Computed values

Compound, Space group, Theory, GH [GPa], VRH Young's modulus [GPa], ω_max(Γ) of the simulation cell [cm⁻¹], "E_mix (ref. ScAgSn and ScCdSn, both P6̄2m) [meV/atom]"
Sc3Cd2AgSn3, Amm2, SevenNet-0 (machine-learned potential), 4.23, 12.43, 175.0, -9.726